First-principles data

formula; symmetry; method; platinum electric field gradient (Vzz) [×10²¹ V/m²]; η of the EFG at Pt
SrNiPt2Ga4; R-3m; r2SCAN; 3.25; 0.00
NbCoPt2; P4/mmm; r2SCAN; -1.89; 0.11